Computed values

At the HSE06-D3(BJ)//r²SCAN+rVV10 level, the reaction RuO2(μ-O)2* + H2 → RuHO(OH)(μ-O)2* on amorphous Si3N4 with 4.3 NH2 and 4.3 NH per nm², carrying the product of RuO4 → RuO4* (with new covalent bonds) (1.16 nm² periodic slab model) (remark: not checked against measurements; a spin crossing wasn't calculated; its edge-sharing tetrahedra may be unusually reactive; one patch of a glass that a learned potential made; the precursor's own reaction is doubtful; the slab has a lower form) shows an activation energy E$_{a}$ referenced to the adsorbed state of 0.77 eV and an apparent activation energy relative to the separated reactants of 0.67 eV. According to r²SCAN-D4/SMD//B3LYP-D4, the aqueous oxidation of the Si-Si bond of Si(SiH3)(OH)2-SiH3 (a cluster model of silicon) by H2O2 with NH3 (3 further explicit waters, etchant at 1 mol/L, its parts already together, multistep oxidation) (remark: this method missed its lab check) has a Gibbs free energy barrier at 25 °C (largest rise from the reactants or any preceding minimum) of 47.0 kJ/mol and a log10 k (Eyring, per bond, k in s⁻¹, 25 °C, 1 M preassociated etchant) of 4.6. According to RPBE//rev-vdW-DF2, RhCl(CO)$_{2}$* + AlH$_{3}$* -> AlH$_{3}$Cl* + Rh(CO)$_{2}$* on Al/Rh-terminated RhAl (110) (remark: further bonds break past the saddle) has a barrier height from the separately adsorbed reactants of 0.68 eV. At the r²SCAN ΔSCF on r²SCAN+rVV10 geometries level, an O atom (in C6H17HfN2O2; bonded to H, O and Hf; donating an H bond to O) of the adsorbed product of the step O-Hf(NEtMe)3* + H2O2 → O-Hf(NEtMe)2(OOH)* + HNEtMe (earlier: Hf(NEtMe)4 binds at O-H and loses NEtMe as HNEtMe) on silanol-terminated SiO$_{2}$ (α-cristobalite, (101) face) with 4.9 single ≡Si–OH sites per nm² (at a coverage of 0.61/nm²) (remark: its lab check passed, but had no case like this; the product may have lower forms) shows a ΔBE_initial(O 1s) vs. substrate peak of 1.54 eV. According to harmonic transition-state theory on rev-vdW-DF2, Si$_{2}$H$_{6}$* → SiH$_{3}$SiH$_{2}$* + H* on Si-terminated C54-TiSi$_{2}$(111) with 8.8 Br/nm² preadsorbed (periodic surface cell of 1.36 square nanometres) (remark: this method missed its lab check on clean surfaces' barriers; the surface itself rearranges; the layer has a lower arrangement that the search missed; the search may have missed a lower arrangement of the layer; may include a further rebuilding of the surface; the layer is metastable) has a log10 of the forward rate coefficient in s⁻¹ at 200 °C of -3.0, a log10 of the forward rate coefficient in s⁻¹ at 300 °C of -0.5 and a log10 of the forward rate coefficient in s⁻¹ at 400 °C of 1.3. According to r²SCAN-D4/SMD//B3LYP-D4 with no outer waters, the aqueous conversion of [Hf(H3SiO4)2(OH)2(H2O)2] (octahedral, singlet, ligand bound by 2 O, protonated at O ×6) to [Hf(H3SiO4)2(OH)2(H2O)] (trigonal bipyramidal, singlet, ligand bound by 2 O, protonated at O ×6) (balanced by liquid water; ligand, in any protonation state: silicate) (remark: not checked against measurements) has a standard Gibbs energy change at 25 °C of 23.2 kJ/mol. At the HSE06 on r²SCAN+rVV10 geometries level, wurtzite Al$_{0.67}$Sc$_{0.33}$N doped with 16.7% La on the cation sites (biaxially strained (-3%) (0001) film, single Al$_{24}$Sc$_{16}$La$_{8}$N$_{48}$ SQS, coherent polarization reversal through the layered hexagonal phase) (remark: not checked against measurements) shows a ΔE$_{sw}$ (switching barrier) of 380.5 meV per formula unit. At the HSE06 + transition-state theory with r²SCAN prefactors level, hydrogen interstitial (H_i) in amorphous In-Ga oxide with In:Ga = 3:1 (mean value over samples) (remark: a learned potential made the glass; the activation energy is too high, to judge by measurements) shows a log10 D (cm²/s) at 100 °C, E$_{F}$ at the CBM, with trapping in charge state -1 of -18.1, a log10 D (cm²/s) at 200 °C, E$_{F}$ at the CBM, with trapping in charge state -1 of -14.6, a log10 D (cm²/s) at 300 °C, E$_{F}$ at the CBM, with trapping in charge state -1 of -12.3 and a log10 D (cm²/s) at 400 °C, E$_{F}$ at the CBM, with trapping in charge state -1 of -10.8. At the transition-state theory with Eckart tunneling on r²SCAN-D4//ωB97X-D3(BJ) level, the gas-phase reaction Hf(CH3)2Cp2 + Si(NH2)4 → Hf(NHSi(NH2)3)(CH3)2Cp + CpH (second reactant: a molecular model of an amino group; surface modeled: silicon nitride) (remark: not checked against measurements; another of the model's groups binds in the highest saddle, which may lie too low) shows a common logarithm of the high-pressure limiting rate coefficient in cm³ molecule⁻¹ s⁻¹ at 100 °C of -26.4, a common logarithm of the high-pressure limiting rate coefficient in cm³ molecule⁻¹ s⁻¹ at 200 °C of -24.3, a common logarithm of the high-pressure limiting rate coefficient in cm³ molecule⁻¹ s⁻¹ at 300 °C of -22.9 and a common logarithm of the high-pressure limiting rate coefficient in cm³ molecule⁻¹ s⁻¹ at 400 °C of -21.9. According to r2SCAN, an In atom (bonded to 5 O; 3.50 Å from the defect) at interstitial H (charge -1; as a hydroxyl; nearest metals Zn at 2.3 Å, Ga at 2.5 Å, Zn at 2.6 Å, In at 2.8 Å and Zn at 2.9 Å) in amorphous In-Ga-Zn oxide (In:Ga:Zn = 4:2:3) (remark: not checked against measurements; a learned potential made the glass; it may ionize in a larger cell; metals trap two of the electrons, and in HSE06 such forms are almost never as stable as charge +1; includes a lasting rearrangement of the glass; without the cell's charged background, about 0.2 eV higher per unit of positive charge; with the core hole its sign may differ) has an initial-state indium 1s core-electron binding energy minus its mean value in the film without defects of 0.15 eV and an initial-state In 1s core-level shift (CLS) from the same atom's binding energy in the pristine structure of 0.14 eV. According to PBEsol (partly with r²SCAN force constants) + T-matrix and Boltzmann transport, As on O's site in monoclinic HfO2 (P21/c) (threefold O site, charge -1, As relaxed off the site, no free-carrier scattering, 1e20 defects/cm³, averaged over directions) (remark: the same calculation in r2SCAN missed its lab check on dopants that give free carriers; the host's anharmonic force constants fit less well than usual) has a lattice thermal conductivity at 300 K with defect scattering from the mass difference only of 12.6 W/m·K. At the HSE06 level, interstitial Ni in 4H-SiC (P63mc) (in its lowest form at each charge) (remark: not checked against measurements) shows a thermodynamic transition level ε(+1/0) relative to the valence band maximum at a hydrostatic volumetric strain of -1.5% of 0.669 eV, a thermodynamic transition level ε(+1/0) relative to the valence band maximum at a hydrostatic volumetric strain of +1.5% of 0.717 eV, a Fermi level above E$_{V}$ at which the stable charge state changes between +1 and 0, with -2% biaxial strain in the (001) plane of 0.546 eV, a Fermi level above E$_{V}$ at which the stable charge state changes between +1 and 0, with +2% biaxial strain in the (001) plane of 0.663 eV, a CTL (+1/0) from the valence band edge at -1% strain, [100] uniaxial loading, most favourable orientation of 0.622 eV and a CTL (+1/0) from the valence band edge at +1% strain, [100] uniaxial loading, most favourable orientation of 0.673 eV. At the r2SCAN level, CaCu5-type YCu$_{5}$ (remark: not checked against measurements) shows an aa component of the squared intraband plasma frequency, (ħω_p,aa)² of 24.1 eV² and a (ħω_p,c)² of 62.3 eV². According to PBEsol, indium phosphide (F$\bar{4}$3m, No. 216) ((001)[100] shear loading, all other σ$_{ij}$ = 0) has a τ$_{true}$ at shear strain γ = 1.4% of 0.60 GPa, a τ$_{true}$ at shear strain γ = 3.5% of 1.51 GPa, a τ$_{true}$ at shear strain γ = 7% of 3.01 GPa, a τ$_{true}$ at shear strain γ = 10.5% of 4.48 GPa, a τ$_{true}$ at shear strain γ = 14% of 5.92 GPa and a τ$_{true}$ at shear strain γ = 17.5% of 7.29 GPa. According to r²SCAN-D4//ωB97X-D3(BJ), the gas-phase ion-pair formation e⁻ + dmbd → CH3C(CH2)C(CH)CH3⁺ (rearranged) + H⁻ + e⁻ (parent molecule: 2,3-dimethyl-1,3-butadiene) (remark: not checked against measurements) has a minimum energy thermochemically required for the reaction at 0 K of 10.07 eV. According to r²SCAN+rVV10, ruthenium (0001) surface, bare before adsorption, with 1.3 × 10¹⁴ N atoms/cm² adsorbed (in-plane supercell area: 0.76 nm2) has a mean Bader charge (added N bonded to 3 Ru, in an hcp hollow) of -0.92 e and a mean N-Ru bond length (added N bonded to 3 Ru, in an hcp hollow) of 1.912 Å.